crystal, space group, method, remark, highest Γ-point phonon frequency [cm-1]
Ca₆TaSO₇, F4̄3m, CHGNet 0.3.0 (machine-learned potential), without LO-TO splitting, 475